Computed values

Formula  Space group  Method  Centre-to-centre layer separation in the crystal [Å]  Closest atomic contact between neighboring layers [Å]
V3ICl7  No. 156  r²SCAN+U+rVV10  6.10  3.63
AuSn2Bi  No. 63  r²SCAN+rVV10  14.25  3.50
NbPd2Se3  P21/m  r²SCAN+rVV10  6.20  3.38
MnRhSe2  No. 25  r²SCAN+rVV10  5.45  3.67
NbTe2  C2/m  r²SCAN+rVV10  6.70  3.59
Ni3(PO4)2·8H2O  No. 12  r²SCAN+U+rVV10  6.44  1.82